First-principles data

According to DFT (PBEsol), a neutral v_{La} center in monoclinic La₂MoO₆ (space group #14) (supercell size: 36 atoms) has a net spin magnetisation per cell of 3 μB and a highest spin magnetic moment among all atomic sites of 0.593 μB.